orthorhombic La6Ga2Bi [#71] was studied in DFT-r2SCAN, where its average QTAIM charge of La equals 0.82 e, its average QTAIM charge of Ga equals -1.56 e and its average QTAIM charge of Bi equals -1.79 e.
CsNa3Hg4F12 [Im-3] was studied in DFT-r2SCAN, where its average QTAIM charge of Cs equals 0.92 e, its average QTAIM charge of Na equals 0.91 e, its average QTAIM charge of Hg equals 1.32 e and its average QTAIM charge of F equals -0.74 e.
tetragonal Ra2SrSc2O6 [#139] was studied in DFT-r2SCAN, where its average QTAIM charge of Ra equals 1.56 e, its average QTAIM charge of Sr equals 1.59 e, its average QTAIM charge of Sc equals 1.99 e and its average QTAIM charge of O equals -1.45 e.
tetragonal Hf4CoGa [#124] was studied in DFT-r2SCAN, where its average QTAIM charge of Hf equals 0.87 e, its average QTAIM charge of Co equals -1.99 e and its average QTAIM charge of Ga equals -1.48 e.
orthorhombic BaNiSn3 [#31] was studied in DFT-r2SCAN, where its average QTAIM charge of Ba equals 1.21 e, its average QTAIM charge of Ni equals -0.61 e and its average QTAIM charge of Sn equals -0.20 e.
orthorhombic NiPd2S2 [#72] was studied in DFT-r2SCAN, where its average QTAIM charge of Ni equals 0.42 e, its average QTAIM charge of Pd equals 0.26 e and its average QTAIM charge of S equals -0.47 e.
Within r²SCAN+rVV10, monoclinic CuTe2I [#14] is found to have an average QTAIM charge of Cu of 0.29 e, an average QTAIM charge of Te of 0.07 e and an average QTAIM charge of I of -0.43 e.
Within r²SCAN+rVV10, C8H18N4O5 [C2] is found to have an average QTAIM charge of C of 0.55 e, an average QTAIM charge of H of 0.26 e, an average QTAIM charge of O of -1.07 e and an average QTAIM charge of N of -0.96 e.
Within DFT-r2SCAN, trigonal ZnMnSe2 [#156] is found to have an average QTAIM charge of Zn of 0.84 e, an average QTAIM charge of Mn of 1.13 e and an average QTAIM charge of Se of -0.99 e.
Within DFT-r2SCAN, tetragonal Nb2Ir9Cu [#123] is found to have an average QTAIM charge of Nb of 1.68 e, an average QTAIM charge of Ir of -0.42 e and an average QTAIM charge of Cu of 0.41 e.
Within DFT-r2SCAN, rhombohedral Ba12Ga7O [#148] is found to have an average QTAIM charge of Ba of 1.02 e, an average QTAIM charge of Ga of -1.43 e and an average QTAIM charge of O of -1.49 e.
tetragonal Li2IrPtCd2In2 [#115] was studied in DFT-r2SCAN, where its average QTAIM charge of Li equals 0.86 e, its average QTAIM charge of Ir equals -1.38 e, its average QTAIM charge of Pt equals -1.33 e, its average QTAIM charge of Cd equals 0.16 e and its average QTAIM charge of In equals 0.34 e.